Relaxed structures from a DFT study of interstitial F at the Σ9 (221)[1-10] symmetric tilt grain boundary in fluorite CoSi2

They can include metastable forms and reference structures, such as a clean host or a free molecule. Learned potentials proposed many of the starting structures, and made any amorphous part.

A periodic cell (84 Co, 1 F and 168 Si atoms), relaxed in r2SCAN with the first 42 atoms held:
253
Lattice="11.276 0 0 0 11.276 0 0 0 24.9794" pbc="T T T"
Si 0.94 6.16 0.242
Si 4.698 6.16 0.242
Si 8.457 6.16 0.242
Co 2.819 4.987 0.597
Co 6.578 4.987 0.597
Co 10.336 4.987 0.597
Si 0.94 3.656 0.816
Si 4.698 3.656 0.816
Si 8.457 3.656 0.816
Si 2.819 9.243 1.074
Si 6.578 9.243 1.074
Si 10.336 9.243 1.074
Co 0.94 8.095 1.354
Co 4.698 8.095 1.354
Co 8.457 8.095 1.354
Si 2.819 6.859 1.876
Si 6.578 6.859 1.876
Si 10.336 6.859 1.876
Si 0.94 1.265 1.994
Si 4.698 1.265 1.994
Si 8.457 1.265 1.994
Si 0.94 6.903 22.986
Si 4.698 6.903 22.986
Si 8.457 6.903 22.986
Si 2.819 1.221 23.104
Si 6.578 1.221 23.104
Si 10.336 1.221 23.104
Co 0.94 2.457 23.626
Co 4.698 2.457 23.626
Co 8.457 2.457 23.626
Si 2.819 3.605 23.905
Si 6.578 3.605 23.905
Si 10.336 3.605 23.905
Si 0.94 9.294 24.164
Si 4.698 9.294 24.164
Si 8.457 9.294 24.164
Co 2.819 10.625 24.382
Co 6.578 10.625 24.382
Co 10.336 10.625 24.382
Si 0.94 0.522 24.738
Si 4.698 0.522 24.738
Si 8.457 0.522 24.738
Co 2.824 0.003 2.099
Co 6.583 0.001 2.108
Co 10.342 0.005 2.1
Si 2.831 4.383 2.746
Si 6.595 4.382 2.745
Si 10.351 4.382 2.748
Si 0.95 9.985 2.711
Si 4.709 9.984 2.714
Si 8.471 9.984 2.714
Co 0.953 3.135 3.115
Co 4.712 3.134 3.098
Co 8.471 3.134 3.112
Si 2.833 1.87 3.57
Si 6.592 1.87 3.575
Si 10.35 1.871 3.575
Si 0.958 7.501 3.612
Si 4.72 7.501 3.613
Si 8.484 7.501 3.613
Co 2.838 6.269 4.067
Co 6.606 6.27 4.064
Co 10.36 6.264 4.073
Si 2.848 10.661 4.405
Si 6.611 10.661 4.414
Si 10.369 10.668 4.407
Si 0.966 5.001 4.505
Si 4.723 5.008 4.464
Si 8.484 5.001 4.498
Co 0.971 9.417 4.875
Co 4.731 9.413 4.882
Co 8.503 9.415 4.881
Si 4.737 2.509 5.335
Si 0.979 2.526 5.364
Si 8.497 2.523 5.358
Si 10.381 8.148 5.388
Si 2.852 8.158 5.374
Si 6.62 8.164 5.362
Co 2.859 1.251 5.755
Co 6.618 1.256 5.766
Co 10.377 1.259 5.766
Si 0.981 0.004 6.22
Si 4.74 0.002 6.226
Si 8.498 0.005 6.221
Si 2.865 5.632 6.256
Si 6.639 5.633 6.255
Si 10.39 5.629 6.264
Co 0.992 4.381 6.741
Co 4.751 4.372 6.659
Co 8.513 4.377 6.726
Si 2.877 3.107 7.118
Si 6.633 3.115 7.125
Si 10.393 3.11 7.14
Si 1 8.774 7.086
Si 4.759 8.769 7.098
Si 8.546 8.771 7.096
Co 2.866 7.51 7.586
Co 6.673 7.525 7.564
Co 10.434 7.49 7.61
Si 2.877 0.621 7.981
Si 6.633 0.645 7.999
Si 10.397 0.635 7.992
Si 4.776 6.283 7.959
Si 1.03 6.234 8.104
Si 8.546 6.258 8.058
Co 0.998 10.641 8.415
Co 4.759 10.65 8.429
Co 8.517 10.654 8.418
Si 4.778 3.763 8.82
Si 1.024 3.753 8.928
Si 8.545 3.767 8.92
Si 2.88 9.409 8.873
Si 6.639 9.418 8.865
Si 10.394 9.411 8.866
Co 2.868 2.48 9.363
Co 6.641 2.524 9.394
Co 10.408 2.495 9.391
Si 8.515 1.259 9.747
Si 6.719 6.947 9.729
Si 0.999 1.231 9.761
Si 4.763 1.256 9.772
Si 2.908 6.913 9.759
Si 10.469 6.907 9.778
Co 4.853 5.737 10.131
Co 8.624 5.652 10.355
Si 3.033 4.33 10.505
Si 6.714 4.449 10.469
Si 10.462 4.359 10.521
Co 1.119 5.567 10.513
Si 0.992 10.03 10.605
Si 4.747 10.028 10.621
Si 8.508 10.043 10.609
Co 2.862 8.791 11.129
Co 6.633 8.799 11.131
Co 10.393 8.803 11.109
Si 4.753 7.631 11.379
Si 0.992 7.655 11.434
Si 8.518 7.662 11.4
F 4.354 3.865 11.527
Si 2.817 1.86 11.659
Si 10.374 1.945 11.677
Si 6.596 1.97 11.677
Co 0.961 0.587 11.921
Co 4.745 0.607 11.923
Co 8.498 0.638 11.894
Si 6.643 10.73 12.248
Si 2.874 10.703 12.266
Si 10.357 10.711 12.261
Si 10.239 5.117 12.732
Si 6.519 5.096 12.751
Si 2.59 5.162 12.796
Co 4.601 6.287 13.096
Co 8.385 6.303 13.092
Co 0.793 6.344 13.154
Si 2.753 7.634 13.314
Si 6.506 7.605 13.297
Si 10.24 7.673 13.307
Si 0.876 2.013 13.569
Si 4.619 2.019 13.579
Si 8.395 2.022 13.567
Co 10.274 3.171 13.838
Co 2.723 3.18 13.876
Co 6.515 3.161 13.871
Si 0.844 4.419 14.39
Si 4.626 4.407 14.365
Si 8.392 4.412 14.362
Si 2.753 10.017 14.512
Si 6.509 10.008 14.486
Si 10.273 10.015 14.51
Co 0.873 11.267 14.624
Co 4.634 11.267 14.623
Co 8.393 11.265 14.597
Si 2.757 1.289 15.223
Si 6.519 1.281 15.219
Si 10.276 1.291 15.213
Si 4.64 6.888 15.246
Si 8.399 6.891 15.246
Si 0.88 6.9 15.295
Co 2.766 8.137 15.615
Co 6.514 8.131 15.595
Co 10.271 8.141 15.623
Si 2.761 3.774 16.122
Si 6.524 3.772 16.112
Si 10.279 3.77 16.112
Si 0.88 9.401 16.083
Si 4.642 9.4 16.078
Si 8.388 9.401 16.072
Co 0.883 5.004 16.586
Co 4.645 5.004 16.564
Co 8.406 5.005 16.562
Si 0.892 0.613 16.917
Si 4.653 0.61 16.918
Si 8.409 0.61 16.906
Si 2.769 6.266 17.001
Si 6.527 6.268 16.995
Si 10.28 6.269 17.007
Co 2.774 1.861 17.392
Co 6.535 1.86 17.387
Co 10.287 1.86 17.381
Si 6.536 8.745 17.846
Si 0.894 3.116 17.89
Si 4.656 3.12 17.885
Si 8.413 3.122 17.883
Si 2.78 8.749 17.86
Si 10.294 8.75 17.862
Co 0.9 10.014 18.265
Co 4.661 10.012 18.264
Co 8.413 10.014 18.257
Si 2.781 11.265 18.721
Si 6.538 11.267 18.719
Si 10.295 11.268 18.718
Si 0.905 5.641 18.775
Si 4.667 5.64 18.761
Si 8.425 5.639 18.76
Co 2.788 6.892 19.222
Co 6.547 6.893 19.217
Co 10.302 6.896 19.225
Si 2.793 2.514 19.602
Si 6.551 2.513 19.598
Si 10.308 2.512 19.596
Si 0.907 8.16 19.63
Si 4.668 8.159 19.63
Si 8.423 8.162 19.628
Co 0.914 3.771 20.104
Co 4.675 3.774 20.099
Co 8.432 3.774 20.099
Si 0.919 10.64 20.485
Si 4.678 10.639 20.483
Si 8.435 10.639 20.48
Si 2.796 5.022 20.573
Si 6.555 5.024 20.572
Si 10.312 5.023 20.574
Co 2.8 0.627 20.911
Co 6.558 0.627 20.911
Co 10.316 0.627 20.91
Si 0.92 1.857 21.368
Si 4.679 1.859 21.367
Si 8.438 1.859 21.366
Si 2.808 7.508 21.408
Si 6.567 7.508 21.405
Si 10.325 7.509 21.41
Co 0.928 8.773 21.872
Co 4.686 8.772 21.873
Co 8.444 8.773 21.872
Si 2.805 10.019 22.235
Si 6.563 10.019 22.234
Si 10.322 10.019 22.234
Si 0.931 4.345 22.267
Si 4.691 4.345 22.265
Si 8.448 4.345 22.265
Co 2.816 5.641 22.878
Co 6.574 5.641 22.879
Co 10.333 5.641 22.879

A periodic cell (84 Co, 1 F and 168 Si atoms), relaxed in r2SCAN with the first 42 atoms held:
253
Lattice="11.276 0 0 0 11.276 0 0 0 24.9794" pbc="T T T"
Si 0.94 6.16 0.242
Si 4.698 6.16 0.242
Si 8.457 6.16 0.242
Co 2.819 4.987 0.597
Co 6.578 4.987 0.597
Co 10.336 4.987 0.597
Si 0.94 3.656 0.816
Si 4.698 3.656 0.816
Si 8.457 3.656 0.816
Si 2.819 9.243 1.074
Si 6.578 9.243 1.074
Si 10.336 9.243 1.074
Co 0.94 8.095 1.354
Co 4.698 8.095 1.354
Co 8.457 8.095 1.354
Si 2.819 6.859 1.876
Si 6.578 6.859 1.876
Si 10.336 6.859 1.876
Si 0.94 1.265 1.994
Si 4.698 1.265 1.994
Si 8.457 1.265 1.994
Si 0.94 6.903 22.986
Si 4.698 6.903 22.986
Si 8.457 6.903 22.986
Si 2.819 1.221 23.104
Si 6.578 1.221 23.104
Si 10.336 1.221 23.104
Co 0.94 2.457 23.626
Co 4.698 2.457 23.626
Co 8.457 2.457 23.626
Si 2.819 3.605 23.905
Si 6.578 3.605 23.905
Si 10.336 3.605 23.905
Si 0.94 9.294 24.164
Si 4.698 9.294 24.164
Si 8.457 9.294 24.164
Co 2.819 10.625 24.382
Co 6.578 10.625 24.382
Co 10.336 10.625 24.382
Si 0.94 0.522 24.738
Si 4.698 0.522 24.738
Si 8.457 0.522 24.738
Co 2.81 0.005 2.086
Co 6.567 0.004 2.099
Co 10.328 0.004 2.102
Si 0.916 9.985 2.716
Si 4.675 9.986 2.715
Si 8.433 9.987 2.72
Si 2.783 4.393 2.752
Si 6.544 4.394 2.751
Si 10.297 4.396 2.754
Co 0.905 3.143 3.099
Co 4.668 3.142 3.103
Co 8.424 3.141 3.109
Si 2.788 1.878 3.555
Si 6.547 1.876 3.566
Si 10.304 1.876 3.573
Si 0.888 7.515 3.619
Si 4.649 7.513 3.618
Si 8.405 7.52 3.621
Co 2.765 6.283 4.075
Co 6.527 6.284 4.074
Co 10.278 6.288 4.074
Si 2.756 10.67 4.396
Si 6.511 10.676 4.411
Si 10.271 10.677 4.415
Si 0.879 5.019 4.481
Si 4.643 5.019 4.48
Si 8.399 5.016 4.497
Co 0.872 9.427 4.89
Co 4.627 9.425 4.886
Co 8.384 9.434 4.896
Si 0.843 2.545 5.339
Si 4.61 2.542 5.346
Si 8.369 2.542 5.355
Si 2.742 8.164 5.401
Si 6.502 8.167 5.396
Si 10.257 8.173 5.397
Co 2.724 1.268 5.731
Co 6.487 1.273 5.756
Co 10.243 1.273 5.769
Si 0.843 0.012 6.231
Si 4.604 0.017 6.221
Si 8.357 0.02 6.242
Si 2.699 5.676 6.278
Si 6.474 5.664 6.272
Si 10.214 5.681 6.273
Co 0.806 4.416 6.693
Co 4.581 4.42 6.701
Co 8.346 4.402 6.724
Si 6.454 3.141 7.103
Si 10.21 3.131 7.134
Si 2.699 3.151 7.052
Si 0.817 8.798 7.109
Si 4.58 8.783 7.098
Si 8.329 8.813 7.122
Co 2.688 7.543 7.638
Co 6.45 7.532 7.619
Co 10.199 7.556 7.623
Si 2.693 0.633 7.926
Si 6.424 0.661 7.978
Si 10.184 0.655 7.978
Si 0.8 6.294 8.059
Si 4.561 6.284 8.076
Si 8.327 6.282 8.075
Co 4.556 10.657 8.432
Co 0.794 10.671 8.46
Co 8.307 10.704 8.476
Si 0.757 3.81 8.851
Si 4.506 3.811 8.88
Si 8.266 3.771 8.898
Si 2.678 9.427 8.928
Si 6.426 9.434 8.898
Si 10.171 9.455 8.917
Co 2.65 2.531 9.258
Co 6.357 2.537 9.343
Co 10.176 2.494 9.432
Si 0.81 1.306 9.599
Si 4.485 1.268 9.727
Si 8.234 1.302 9.808
Si 2.66 6.982 9.823
Si 6.414 6.957 9.794
Si 10.169 7.001 9.797
Co 0.74 5.677 10.349
Si 2.599 4.413 10.445
Si 10.159 4.461 10.414
Co 4.487 5.658 10.393
Co 8.28 5.655 10.366
Si 6.372 4.423 10.476
Si 0.824 10.025 10.602
Si 4.537 10.067 10.614
Si 8.22 10.144 10.637
Co 6.435 8.851 11.172
Co 10.193 8.918 11.215
Co 2.69 8.898 11.289
Si 0.797 7.682 11.435
Si 4.56 7.681 11.44
Si 8.326 7.687 11.419
Si 2.482 1.974 11.461
Si 6.167 1.97 11.536
Si 9.945 2.166 11.639
Co 4.243 0.648 11.924
F 10.767 0.589 11.998
Co 7.977 0.809 12.041
Co 1.33 3.817 12.292
Si 6.122 10.779 12.336
Si 2.123 10.995 12.384
Si 9.59 10.616 12.51
Si 6.821 5.041 12.689
Si 3.148 5.077 12.683
Si 10.521 5.081 12.671
Co 1.144 6.209 13.036
Co 4.941 6.253 13.064
Co 8.644 6.263 13.062
Si 6.744 7.59 13.342
Si 10.502 7.548 13.371
Si 2.979 7.555 13.359
Si 1.173 1.902 13.595
Si 4.817 1.957 13.61
Si 8.732 1.984 13.71
Co 6.78 3.002 13.7
Co 10.585 3.128 13.775
Co 3.006 3.171 13.962
Si 4.937 4.364 14.342
Si 8.645 4.374 14.329
Si 3.061 9.932 14.346
Si 1.105 4.418 14.488
Si 6.799 9.963 14.453
Si 10.629 9.965 14.497
Co 1.203 11.201 14.623
Co 4.902 11.197 14.564
Co 8.683 11.203 14.576
Si 3.024 1.234 15.245
Si 6.749 1.208 15.194
Si 10.584 1.229 15.197
Si 1.12 6.86 15.218
Si 4.887 6.864 15.218
Si 8.634 6.863 15.223
Co 3.002 8.105 15.604
Co 6.766 8.116 15.618
Co 10.526 8.109 15.622
Si 6.751 3.717 16.045
Si 10.508 3.746 16.091
Si 1.161 9.363 16.104
Si 4.876 9.372 16.072
Si 8.656 9.37 16.087
Si 2.992 3.753 16.157
Co 4.885 4.974 16.53
Co 8.612 4.963 16.518
Co 1.1 5.002 16.604
Si 1.112 0.58 16.936
Si 4.851 0.576 16.907
Si 8.617 0.582 16.915
Si 2.993 6.245 16.998
Si 6.742 6.244 16.991
Si 10.475 6.245 17.006
Co 6.726 1.835 17.348
Co 2.975 1.838 17.409
Co 10.489 1.841 17.357
Si 1.079 3.102 17.895
Si 4.847 3.104 17.88
Si 8.591 3.1 17.873
Si 2.955 8.727 17.851
Si 6.71 8.731 17.852
Si 10.471 8.728 17.861
Co 1.067 9.992 18.281
Co 4.826 9.996 18.262
Co 8.585 10 18.264
Si 4.811 5.619 18.74
Si 8.562 5.615 18.728
Si 2.942 11.24 18.73
Si 6.699 11.254 18.713
Si 10.46 11.253 18.716
Si 1.04 5.632 18.782
Co 2.928 6.875 19.219
Co 6.682 6.875 19.214
Co 10.427 6.875 19.226
Si 2.906 2.505 19.609
Si 6.666 2.494 19.576
Si 10.422 2.499 19.583
Si 1.036 8.136 19.634
Si 4.801 8.143 19.627
Si 8.55 8.146 19.629
Co 1.015 3.76 20.104
Co 4.781 3.762 20.093
Co 8.533 3.759 20.087
Si 1.002 10.631 20.493
Si 4.763 10.629 20.483
Si 8.52 10.632 20.483
Si 2.892 5.01 20.573
Si 6.65 5.011 20.568
Si 10.401 5.008 20.574
Co 2.879 0.618 20.915
Co 6.634 0.622 20.906
Co 10.393 0.622 20.907
Si 0.992 1.85 21.37
Si 4.753 1.854 21.366
Si 8.509 1.853 21.364
Si 2.855 7.5 21.404
Si 6.614 7.5 21.401
Si 10.369 7.501 21.408
Co 0.975 8.766 21.872
Co 4.735 8.767 21.869
Co 8.491 8.77 21.871
Si 2.857 10.01 22.237
Si 6.614 10.016 22.235
Si 10.373 10.015 22.233
Si 0.965 4.343 22.266
Si 4.727 4.341 22.261
Si 8.483 4.34 22.258
Co 2.832 5.638 22.878
Co 6.589 5.639 22.878
Co 10.347 5.638 22.878

A periodic cell (84 Co and 168 Si atoms), relaxed in r2SCAN with the first 42 atoms held:
252
Lattice="11.276 0 0 0 11.276 0 0 0 24.9794" pbc="T T T"
Si 0.94 6.16 0.242
Si 4.698 6.16 0.242
Si 8.457 6.16 0.242
Co 2.819 4.987 0.597
Co 6.578 4.987 0.597
Co 10.336 4.987 0.597
Si 0.94 3.656 0.816
Si 4.698 3.656 0.816
Si 8.457 3.656 0.816
Si 2.819 9.243 1.074
Si 6.578 9.243 1.074
Si 10.336 9.243 1.074
Co 0.94 8.095 1.354
Co 4.698 8.095 1.354
Co 8.457 8.095 1.354
Si 2.819 6.859 1.876
Si 6.578 6.859 1.876
Si 10.336 6.859 1.876
Si 0.94 1.265 1.994
Si 4.698 1.265 1.994
Si 8.457 1.265 1.994
Si 0.94 6.903 22.986
Si 4.698 6.903 22.986
Si 8.457 6.903 22.986
Si 2.819 1.221 23.104
Si 6.578 1.221 23.104
Si 10.336 1.221 23.104
Co 0.94 2.457 23.626
Co 4.698 2.457 23.626
Co 8.457 2.457 23.626
Si 2.819 3.605 23.905
Si 6.578 3.605 23.905
Si 10.336 3.605 23.905
Si 0.94 9.294 24.164
Si 4.698 9.294 24.164
Si 8.457 9.294 24.164
Co 2.819 10.625 24.382
Co 6.578 10.625 24.382
Co 10.336 10.625 24.382
Si 0.94 0.522 24.738
Si 4.698 0.522 24.738
Si 8.457 0.522 24.738
Co 2.817 0.003 2.098
Co 6.574 0.003 2.105
Co 10.334 0.002 2.101
Si 0.933 9.982 2.719
Si 4.691 9.983 2.716
Si 8.448 9.984 2.716
Si 2.808 4.39 2.754
Si 6.564 4.383 2.75
Si 10.32 4.383 2.75
Co 0.929 3.139 3.098
Co 4.687 3.137 3.114
Co 8.445 3.135 3.114
Si 2.808 1.872 3.571
Si 6.566 1.871 3.578
Si 10.327 1.871 3.574
Si 0.92 7.501 3.62
Si 4.684 7.5 3.617
Si 8.434 7.5 3.616
Co 2.802 6.275 4.084
Co 6.559 6.26 4.08
Co 10.31 6.267 4.073
Si 2.799 10.661 4.408
Si 6.554 10.668 4.413
Si 10.312 10.663 4.411
Si 0.918 5.005 4.489
Si 4.675 5.001 4.513
Si 8.435 4.995 4.518
Co 0.916 9.416 4.89
Co 4.679 9.412 4.884
Co 8.427 9.416 4.884
Si 0.91 2.525 5.338
Si 4.668 2.529 5.363
Si 8.428 2.522 5.362
Si 6.551 8.145 5.393
Si 2.795 8.157 5.404
Si 10.307 8.157 5.379
Co 2.787 1.258 5.756
Co 6.548 1.264 5.772
Co 10.31 1.258 5.762
Si 0.911 0.001 6.238
Si 4.668 0.007 6.22
Si 8.426 0.006 6.223
Si 6.541 5.617 6.276
Si 10.289 5.629 6.269
Si 2.781 5.66 6.289
Co 0.9 4.379 6.697
Co 4.649 4.378 6.749
Co 8.417 4.36 6.757
Si 2.774 3.107 7.129
Si 10.297 3.103 7.144
Si 0.893 8.777 7.103
Si 4.673 8.764 7.094
Si 8.408 8.765 7.097
Si 6.527 3.107 7.168
Co 2.783 7.545 7.645
Co 6.537 7.483 7.615
Co 10.28 7.511 7.589
Si 2.789 0.627 7.963
Si 6.526 0.645 8
Si 10.284 0.628 7.969
Si 0.893 6.274 8.028
Si 8.417 6.238 8.095
Si 4.646 6.253 8.09
Co 4.665 10.643 8.413
Co 0.897 10.651 8.45
Co 8.407 10.656 8.426
Si 0.878 3.775 8.854
Si 4.613 3.762 8.941
Si 2.777 9.44 8.93
Si 6.547 9.4 8.859
Si 10.27 9.41 8.853
Si 8.386 3.731 8.95
Co 2.741 2.466 9.402
Co 6.467 2.491 9.444
Co 10.297 2.463 9.426
Si 0.879 1.239 9.708
Si 4.611 1.209 9.812
Si 8.37 1.25 9.762
Si 6.524 6.891 9.788
Si 2.771 7 9.81
Si 10.277 6.951 9.764
Co 0.882 5.724 10.287
Co 8.427 5.605 10.417
Co 4.569 5.659 10.425
Si 2.686 4.407 10.452
Si 6.482 4.394 10.531
Si 10.349 4.391 10.466
Si 4.704 10.013 10.551
Si 8.388 10.023 10.619
Si 0.845 10.097 10.609
Co 6.533 8.782 11.105
Co 10.331 8.844 11.129
Si 0.972 7.728 11.444
Si 8.443 7.666 11.425
Co 2.792 9.131 11.43
Si 4.61 7.711 11.453
Si 6.423 1.873 11.683
Si 10.212 1.912 11.651
Si 2.739 2.051 11.657
Co 8.316 0.601 11.914
Co 4.35 0.411 11.986
Co 1.162 3.906 12.209
Si 6.403 10.702 12.284
Si 10.224 10.752 12.253
Si 2.026 11.135 12.372
Si 3.031 5.114 12.697
Si 10.37 5.105 12.715
Si 6.679 5.098 12.75
Co 1.034 6.221 13.026
Co 4.81 6.303 13.096
Co 8.539 6.281 13.099
Si 2.874 7.599 13.346
Si 6.66 7.631 13.31
Si 10.424 7.592 13.306
Si 1.022 1.895 13.451
Si 4.726 1.97 13.546
Si 8.518 2.006 13.568
Co 10.466 3.105 13.728
Co 6.613 3.124 13.813
Co 2.869 3.172 13.859
Si 2.99 9.965 14.248
Si 8.53 4.365 14.336
Si 4.772 4.394 14.366
Si 1.003 4.399 14.453
Si 6.688 10.021 14.511
Si 10.44 10.019 14.464
Co 1.078 11.232 14.535
Co 4.802 11.252 14.633
Co 8.563 11.274 14.639
Si 2.908 1.266 15.21
Si 6.652 1.276 15.215
Si 10.445 1.268 15.182
Si 1.025 6.888 15.192
Si 4.781 6.898 15.242
Si 8.541 6.891 15.236
Co 6.667 8.135 15.61
Co 10.431 8.14 15.579
Co 2.895 8.155 15.584
Si 1.047 9.408 16.044
Si 2.89 3.765 16.108
Si 6.639 3.762 16.086
Si 10.412 3.754 16.062
Si 4.77 9.398 16.07
Si 8.551 9.396 16.074
Co 8.535 4.983 16.524
Co 1.003 5.024 16.573
Co 4.76 5.008 16.555
Si 1.016 0.605 16.889
Si 4.765 0.607 16.911
Si 8.526 0.614 16.913
Si 2.884 6.281 16.983
Si 6.651 6.257 16.986
Si 10.396 6.276 16.984
Co 2.879 1.86 17.378
Co 6.641 1.868 17.38
Co 10.412 1.866 17.35
Si 6.635 8.748 17.847
Si 10.4 8.749 17.831
Si 2.877 8.755 17.834
Si 1 3.131 17.882
Si 4.757 3.123 17.876
Si 8.519 3.117 17.871
Co 0.993 10.02 18.244
Co 4.754 10.014 18.264
Co 8.517 10.014 18.259
Si 10.39 0 18.704
Si 8.505 5.631 18.732
Si 2.872 11.265 18.712
Si 6.633 11.268 18.71
Si 0.983 5.644 18.764
Si 4.742 5.639 18.755
Co 2.863 6.899 19.209
Co 6.625 6.888 19.209
Co 10.375 6.896 19.208
Si 2.854 2.514 19.592
Si 6.614 2.513 19.593
Si 10.377 2.509 19.577
Si 0.979 8.165 19.615
Si 4.744 8.157 19.621
Si 8.498 8.16 19.622
Co 0.973 3.773 20.096
Co 4.731 3.772 20.093
Co 8.495 3.77 20.086
Si 0.966 10.639 20.472
Si 4.726 10.639 20.483
Si 8.484 10.639 20.479
Si 2.849 5.026 20.564
Si 6.61 5.019 20.562
Si 10.365 5.024 20.565
Co 2.842 0.628 20.906
Co 6.602 0.627 20.907
Co 10.362 0.63 20.902
Si 0.961 1.861 21.365
Si 4.72 1.859 21.364
Si 8.48 1.86 21.362
Si 2.833 7.508 21.401
Si 6.593 7.505 21.4
Si 10.35 7.507 21.4
Co 0.953 8.773 21.865
Co 4.713 8.771 21.868
Co 8.471 8.773 21.868
Si 2.833 10.019 22.231
Si 6.592 10.019 22.233
Si 10.35 10.022 22.23
Si 0.95 4.345 22.262
Si 4.709 4.344 22.261
Si 8.47 4.343 22.257
Co 2.825 5.639 22.872
Co 6.582 5.638 22.871
Co 10.341 5.64 22.872
